DFT results

L12 Ru₃Nb (Pm-3m, cubic) by WC → density of states within about 0.2 eV of the Fermi level 1.139 states/eV per atom, mean Fermi velocity 4.726 10⁵ m/s
Zn₄Cu₂La₃ (C2/m, monoclinic) by r²SCAN+SOC → density of states within about 0.2 eV of the Fermi level 0.799 states/eV per atom
PrScSb (I4/mmm) by r²SCAN+SOC → density of states within about 0.2 eV of the Fermi level 1.177 states/eV per atom, largest spin moment on one atom 2.308 μB, largest orbital moment on one atom, in size 0.473 μB
Ag₄Pd₂Ti (C2/m, monoclinic) by LDA → density of states within about 0.2 eV of the Fermi level 0.483 states/eV per atom
Pt₂HfSe₅Te (P3m1, trigonal), (0001)-plane biaxial strain: -0.75% by rVV10 → density of states within about 0.2 eV of the Fermi level 0.170 states/eV per atom, energy relative to the unstrained cell 1.182 meV/atom, mean in-plane stress, positive in tension -1.061 GPa
InGeP (Cm, monoclinic) by AM05 → density of states within about 0.2 eV of the Fermi level 0.368 states/eV per atom
Al₃Co₂Ti₃ (P-62m, hexagonal) by r²SCAN+rVV10 → density of states within about 0.2 eV of the Fermi level 0.418 states/eV per atom
PtSnNbS₆ (P3m1, trigonal), +3.38% [1-100]/[11-20] shear strain by HSE06 → density of states within about 0.2 eV of the Fermi level 0.179 states/eV per atom